According to EAM (force field), Ta3Co2Cu (P4/mmm) (remark: doubtful: it relaxed to a cell whose proportions differ from the given one's by over 8%; without LO-TO splitting) has a highest zone-center phonon of 255 cm-1.

At the PET-OMat-S (machine-learned potential) level, ZnPb4S4Se (P1) (remark: without LO-TO splitting) shows a highest zone-center phonon of 247 cm-1.

At the MACE-MPA-0 (machine-learned potential) level, ZrW2NbC4 (C2/m) (remark: without LO-TO splitting) shows a highest zone-center phonon of 632 cm-1.

At the MACE-MPA-0 (machine-learned potential) level, Ti7Bi (I4/mmm) (remark: without LO-TO splitting) shows a highest zone-center phonon of 217 cm-1.

At the rev-vdW-DF2 level, IrSnSe4 (P2/m) (remark: without LO-TO splitting) shows a highest zone-center phonon of 210 cm-1.

At the PET-OMat-S (machine-learned potential) level, La3PbB (Pm-3m) (remark: without LO-TO splitting) shows a highest zone-center phonon of 222 cm-1.

At the MACE-MPA-0 (machine-learned potential) level, Hf2NbGe2 (P4/mbm) (remark: without LO-TO splitting) shows a highest zone-center phonon of 223 cm-1.

According to PBEsol, CrMnAs2 (Pmn21) (remark: without LO-TO splitting) has a highest zone-center phonon of 324 cm-1.